[MACE-MPA-0 (machine-learned potential)] HfSc₂P₂ (P4/mbm): elastic stiffness constant C44 = 76.07 GPa, ν (Hill average) = 0.238, polycrystalline longitudinal sound velocity = 5.782 km s⁻¹, polycrystalline transverse sound velocity = 3.389 km s⁻¹, elastic Debye temperature θD = 429.9 K
[PET-OMat-S (machine-learned potential)] Co₃Ti (P6₃/mmc), (0001) surface plane, 10.3 Å film: E_surf = 2.19 J/m2
[PET-OMat-S (machine-learned potential)] TiTaW2Co12 (Amm2), neutral Co vacancy (site 2 of 6), 32-atom cell, from the pure elements: defect formation enthalpy ΔHf = 1.95 eV
[GGA-PBEsol] Au₂Ag₂GeSb₃ (P4/mmm): atomic volume = 21.9 A^3/atom
[HISS] NiFe₃ (R3̄m), (0001) surface plane, 4.8 Å film: magnetization M = 2.51 μB/atom
[r²SCAN] Al₃Ni₃Ru₂Si₂ (Amm2): density of states N(E) averaged over approximately EF ± 0.4 eV = 0.311 states/eV per atom, isotropic shear modulus μ (Hill approximation) = 102.8 GPa, Young's modulus (Voigt–Reuss–Hill average) = 265.2 GPa, ν (Hill average) = 0.290, polycrystalline longitudinal sound velocity = 6.973 km s⁻¹, polycrystalline transverse sound velocity = 3.793 km s⁻¹
[HSE] Al₆P₂As₃Sb (Pm): calculated largest spacing between adjacent energy levels near the Fermi level = 1.306 eV, calculated HOMO-LUMO gap = 1.306 eV
[rSCAN] Al₅GaGeBN₈ (Fmm2), far pair: calculated largest spacing between adjacent energy levels near the Fermi level = 1.958 eV, calculated HOMO-LUMO gap = 0.377 eV
[r²SCAN] Ruddlesden-Popper ZrBa₂O₄, titanium dopant on a zirconium site, 1 in 5: cell length a = 4.156 Å, lattice constant c = 13.46 Å, avg. dopant–NN distance (6 neighbors) = 1.999 Å, relative change in volume per atom = -2.026 %
[PBEsol+D3(BJ)] AuKRbP (Ama2): calculated largest spacing between adjacent energy levels near the Fermi level = 0.889 eV, calculated HOMO-LUMO gap = 0.889 eV
[r²SCAN] MoAl5 (P6322), Hf substituting for Mo, 1 in 8: cell length a = 4.891 Å, lattice constant c = 8.887 Å, avg. dopant–NN distance (12 neighbors) = 2.832 Å, relative change in volume per atom = 1.380 %
[DFT-LDA] ZnScLa₂ (P4mm), neutral hydrogen at an interstitial site, 32-atom cell, from the pure elements (remark: doubtful: it includes the strain energy of another functional's geometry): defect formation enthalpy ΔHf = -1.06 eV